DFT results

## Si2N2O (disilicon dinitride oxide) in Imm2
DFT-PBEsol results
lowest optical phonon at the zone centre (negative if imaginary): 160.1 cm⁻¹
mean electronic relative permittivity: 3.373
long-wavelength refractive index (mean over directions): 1.837
measured: Si2N2O (sinoite, Cmc21): refractive index = 1.855 (at 589 nm, greatest principal value)

## Al3GaS6 in R3, +0.75% [0001] uniaxial strain
DFT-PBE results
lowest optical phonon at the zone centre (negative if imaginary): 106.6 cm⁻¹
mean electronic relative permittivity: 8.039
long-wavelength refractive index (mean over directions): 2.835
birefringence (extraordinary less ordinary index): 0.042

## LuInGa2O6 in P-3m1
PET-OMat-S (machine-learned potential) results
lowest optical phonon at the zone centre (negative if imaginary): 76.27 cm⁻¹

## Sr2HfZrO6 in I4/m
MACE-MPA-0+D3(BJ) (machine-learned potential) results
lowest optical phonon at the zone centre (negative if imaginary): -84.38 cm⁻¹

## Ta2NbVSi4 in Pmmm
PET-OMAD-S (machine-learned potential) results
lowest optical phonon at the zone centre (negative if imaginary): -106.9 cm⁻¹

## SrTiO3 (strontium titanium trioxide) in R3m
rigid-ion Morse (force field) results
remark: doubtful
lowest optical phonon at the zone centre (negative if imaginary): 169.7 cm⁻¹

## InAlPSb in R3m, on the lattice of InAlAsSb
DFT (LDA) results
lowest optical phonon at the zone centre (negative if imaginary): 55.80 cm⁻¹

## AgZn in P4/mmm
DFT-PBE results
lowest optical phonon at the zone centre (negative if imaginary): 143.4 cm⁻¹